Calculated properties

Compound, Space group, System, Theory, Remark, Result
orthorhombic magnesium silicon nitride, Pna2₁, "+2% biaxial strain parallel to (010), zero out-of-plane strain", MACE-MPA-0 (machine-learned potential), -, energy difference ΔE with respect to the unstrained lattice 9.418 meV/atom; average in-plane stress (tensile positive) 6.735 GPa
wurtzite cadmium telluride, -, +0.8% (0001) biaxial strain, WC, -, energy difference ΔE with respect to the unstrained lattice 1.014 meV/atom; average in-plane stress (tensile positive) 0.564 GPa
high cristobalite (silicon dioxide), -, -2.4% uniaxial strain parallel to [001], Vashishta (force field), -, energy difference ΔE with respect to the unstrained lattice 1.133 meV/atom; applied uniaxial stress (σ > 0 for tension) -0.820 GPa
GaB5As6, Pmm2, -1% uniaxial strain along [001], MACE-MPA-0 (machine-learned potential), -, energy difference ΔE with respect to the unstrained lattice 0.562 meV/atom; applied uniaxial stress (σ > 0 for tension) -1.183 GPa
SnSi7, P-43m, +1% biaxial strain in the (001) plane, DFT-r2SCAN, -, energy difference ΔE with respect to the unstrained lattice 2.155 meV/atom; average in-plane stress (tensile positive) 1.575 GPa
orthorhombic Li₂PdP₂O₇, Imma, +2.25% uniaxial strain parallel to [100], PET-OMAD-S (machine-learned potential), -, energy difference ΔE with respect to the unstrained lattice 0.445 meV/atom; applied uniaxial stress (σ > 0 for tension) 0.492 GPa
monoclinic yttrium niobate (YNbO₄), P2/c, "+1.5% biaxial strain parallel to (010), zero out-of-plane strain", DFT-PBE, -, energy difference ΔE with respect to the unstrained lattice 6.488 meV/atom; average in-plane stress (tensile positive) 5.587 GPa
tetragonal Ca₂TiSiO₆, P4/mmm, "+1% [110] uniaxial strain, lateral dimensions fixed", LAK, -, energy difference ΔE with respect to the unstrained lattice 1.150 meV/atom; applied uniaxial stress (σ > 0 for tension) 3.792 GPa
rhombohedral ordered MnZr₀.₅Ti₀.₅O₃, R3, "+1.5% biaxial strain parallel to (0001), zero out-of-plane strain", revPBE, doubtful: it includes the strain energy of another functional's geometry, energy difference ΔE with respect to the unstrained lattice -31.11 meV/atom
rhombohedral BiAlO₃, R3m, -0.75% uniaxial strain parallel to [11-20], PET-OMat-S (machine-learned potential), -, energy difference ΔE with respect to the unstrained lattice 0.066 meV/atom; applied uniaxial stress (σ > 0 for tension) -0.058 GPa
orthorhombic TaNb₅N₆, Pmm2, +2% uniaxial strain parallel to [100], MACE-MPA-0 (machine-learned potential), -, energy difference ΔE with respect to the unstrained lattice 6.764 meV/atom; applied uniaxial stress (σ > 0 for tension) 9.849 GPa
rhombohedral ordered Ge₂Sn₀.₅Si₀.₅N₄, R3m, -1% (0001) biaxial strain, PET-OMat-S+D3(BJ) (machine-learned potential), -, energy difference ΔE with respect to the unstrained lattice 3.699 meV/atom; average in-plane stress (tensile positive) -5.855 GPa
1T-palladium ditelluride, -, "[1-100], [0001] shear strain component = +3.38%", PET-OMAD-S (machine-learned potential), -, energy difference ΔE with respect to the unstrained lattice 2.545 meV/atom; τ_shear 0.992 GPa
hexagonal ordered Ta₀.₅Nb₀.₅C, P-6m2, +0.75% (10-10) biaxial strain, AM05, doubtful: it includes the strain energy of another functional's geometry, energy difference ΔE with respect to the unstrained lattice 1.418 meV/atom
trigonal ordered Ge₁.₅Si₁.₅N₄, P31c, "+3% biaxial strain parallel to (0001), zero out-of-plane strain", MACE-MPA-0 (machine-learned potential), -, energy difference ΔE with respect to the unstrained lattice 26.55 meV/atom; average in-plane stress (tensile positive) 11.38 GPa
rhombohedral ordered In₀.₅Al₀.₅P₀.₅As₀.₅, R3m, +1% (0001) biaxial strain, PBEsol+D3(BJ), -, energy difference ΔE with respect to the unstrained lattice 2.100 meV/atom; average in-plane stress (tensile positive) 1.450 GPa